DD-PBE0 on HSE06 geometries run on alpha-aluminium oxide in R3̄c, Fe_Al defect, charge +2, spin 3/2, about C3 symmetry, nucleus: Al with 6 O at 1.82 to 2.03 Å, 2.68 Å from the atom with the most spin (remark: the isotropic part lacks core polarization) finished: isotropic ²⁷Al HFCC = 1.95 MHz, ²⁷Al anisotropic hyperfine constant b (A∥ = a + 2b) = 1.14 MHz
scalar-relativistic Hartree-Fock run on isolated system of one neutral nitrogen atom and one neutral manganese atom, lowest state found, referenced to the free atoms (remark: not checked against measurements) finished: potential energy of interaction with the atoms 0.9 Å apart = 36.62 eV, potential energy of interaction with the atoms 1 Å apart = 22.66 eV, potential energy of interaction with the atoms 1.1 Å apart = 14.85 eV, potential energy of interaction with the atoms 1.2 Å apart = 10.08 eV, potential energy of interaction with the atoms 1.3 Å apart = 6.861 eV, potential energy of interaction with the atoms 1.4 Å apart = 4.447 eV
r²SCAN-D4//PBE0-D3(BJ) run on gas-phase reaction WF6 + SiH4 → WHF5 + SiH3F (remark: not checked against measurements) finished: HTS − ΣH(separated reactants) at 298 K, one step = 105.0 kJ/mol
r²SCAN run on amorphous Ga2O3, Ga atom (bonded to 5 O; 3.85 Å from the defect) at an O vacancy holding one H (charge +1; as H on metal; the missing O was bonded to 3 Ga; nearest metals Ga at 1.7 Å, Ga at 1.9 Å, Ga at 2.1 Å, Ga at 3.3 Å and Ga at 3.4 Å) (remark: not checked against measurements; a learned potential made the glass; without the cell's charged background, about 0.2 eV higher per unit of positive charge; with the core hole its sign may differ) finished: initial-state Ga 1s binding energy relative to the average for gallium in the defect-free film = -0.23 eV, initial-state chemical shift of the Ga 1s XPS binding energy from the same atom's defect-free value = 0.12 eV
r²SCAN+rVV10 run on coherent epitaxial W film on Ir(110), 2 ML thick finished: work function (WF) = 4.41 eV, shortest interfacial bond length to substrate Ir = 2.69 Å, Bader charge per atom in the first layer = 0.62 e, abs(ms) per atom in the topmost layer, Hirshfeld partitioning = 0.21 μ_B, d-band center of the top layer relative to the Fermi level = 0.06 eV
HSE run on near-interface O vacancy in HfO₂/Si(001), Si(001)/a-HfO₂, lower interface (#2), 6.6 Å into the HfO₂, bonded to 3 Hf (remark: one site in one model; a lower structure may be missing; this method missed its lab check) finished: Hubbard U of the defect level, U_eff, with q = +1 as the middle charge state = -0.29 eV
ωB97X-D3(BJ) run on gaseous BH3(CO)⁻, doublet, anion of: carbonyltrihydridoboron finished: largest H–B–H bond angle = 112 °
DD-PBE0 run on O-site N dopant in low-density a-InGaZnO₄ (5.53 g/cc), original O-site coordination: 1 Ga + 3 In at 1.90, 2.25, 2.25 and 2.32 Å, respectively (remark: a learned potential made the glass; not checked against measurements, and a related check on crystals missed; a single hole may be bound too weakly; one site in one model) finished: effective two-electron correlation energy (U_eff) = -0.24 eV
RPBE//rev-vdW-DF2 run on elementary step SiCH₃* + H* → CH₄* + Si* on NiSi(111) with mixed Ni/Si termination (remark: not checked against measurements) finished: surface reaction energy ΔE, each adsorbate in its own cell = 0.50 eV
rev-vdW-DF2//r²SCAN+rVV10 run on amorphous Si₃N₄ surface with 4.3 NH₂ nm⁻² and 4.3 NH nm⁻², reaction N-[C3H7Cl2Si]* + HfCl4 → N-HfCl3* + [C3H7Cl2Si]Cl at a full inhibitor layer of trichloro(propyl)silane (bound by Si(nPr)Cl3 + H* → SiC3H7Cl2* + HCl; 2.6 per nm²), 1.16 nm² supercell (remark: not checked against measurements; a higher saddle may lie on the way; its edge-sharing tetrahedra may be unusually reactive; one patch of a glass that a learned potential made; the slab has a lower form) finished: transition-state energy relative to the separated reactants = 2.46 eV, activation barrier from the adsorbed state = 3.00 eV
ωB97M-V//ωB97X-D3(BJ) run on gaseous TiF3(NMe2), name: (dimethylamido)trifluorotitanium (remark: not checked against measurements) finished: IP_vert = 9.44 eV, adiabatic ionisation energy = 8.79 eV, vertical electron affinity = 0.36 eV, AEA = 1.24 eV, negative-ion vertical detachment energy = 1.94 eV
r²SCAN+rVV10 run on amorphous HfO₂ with 6.7 OH per 100 Å² of surface, tetrakis(tert-butoxo)hafnium adsorbed on a full inhibitor layer of butanethiol (bound by BuSH + OH* → C4H9S* + H2O; 3.3 per nm²), 1.19 nm² supercell (remark: not checked against measurements; crowded by its periodic images; one patch of a glass that a learned potential made) finished: molecular adsorption energy (negative if bound) = -1.06 eV